Simulation summary

Crystal, Symmetry, System, Functional, Result
Fe2Co4InSi, "R-3m, #166", -, SevenNet-0 (machine-learned potential), atomic volume 12 Å³ per atom
TiVO4, P21/c, -1% biaxial strain in the (001) plane, TPSS, calculated band gap E_g 0.0 eV